1. Ru(0001) surface with a 1/4 ML p(2×2) oxygen adlayer in hcp hollow sites, surface Ru atom (bonded to O and 9 Ru, and to Cl of the adsorbate; 1.1 Å below the adsorbate-free surface's top heavy atom; one of 4 alike) beside reacted PCl3 (split into ClP (on O and Ru) and 2 × Cl (on Ru)), coverage 0.99 per nm²: r2SCAN on r2SCAN+rVV10 geometries (remark: other products may be lower) ground-state QTAIM charge of Ru 0.31 e, Ru Bader charge (core-hole state, incl. hole charge) 0.00 e, peak-to-peak variation of the initial-state ruthenium 3d5/2 shift among like atoms 0.08 eV
2. bare RuAl(110), surface Ru atom (bonded to H, 6 Al and 4 Ru, and to Si of the adsorbate; 0.1 Å above the adsorbate-free surface's top heavy atom; one of 2 alike) beside reacted SiH2Cl2 (split into ClSi (on Ru), 2 × H (on Ru) and Cl (on Al and Ru)), coverage 1.00 per nm²: r2SCAN on r2SCAN+rVV10 geometries (remark: other products may be lower) ground-state QTAIM charge of Ru -1.84 e, Ru Bader charge (core-hole state, incl. hole charge) -1.70 e